Computed values

AgSbSe (Pnma) by hybrid DFT (HSE06) → calculated smallest direct gap 0.679 eV
disodium selenate (Cmcm, orthorhombic), uniaxial [010] strain of -1.5% by HSE06@PBE → calculated smallest direct gap 5.694 eV
Ag2Li2TiS4 (I-42m, tetragonal), +2% strain along [001], no Poisson relaxation by TASK → calculated smallest direct gap 2.727 eV
SiH4 (C2/c), at 6 GPa by r2SCAN0 → calculated smallest direct gap 7.530 eV, median energy of the optical transitions 10.59 eV
carbon ditelluride (P42/mnm, tetragonal) by HSE06+D3 → calculated smallest direct gap 2.354 eV, hole mass (harmonic mean over directions) 0.657 m_e
Ga2PAs (P3m1) by GW (G0W0@PBE) → calculated smallest direct gap 1.459 eV [experiment: GaP0.5As0.5 (alloy, F-43m): smallest direct gap = 2.04 eV (polycrystal, 1e+17 carriers per cm³, 300 K, electroreflectance)]
Hf2Pt2S3Se5 (P3m1, trigonal), uniaxial [1-100] strain of -1% by HSE06+D3 → calculated smallest direct gap 1.657 eV, energy relative to the unstrained cell 1.016 meV/atom, uniaxial stress, positive in tension -1.381 GPa
Ta3NbO10 (P1, triclinic) by hybrid DFT (HSE06) → calculated smallest direct gap 4.622 eV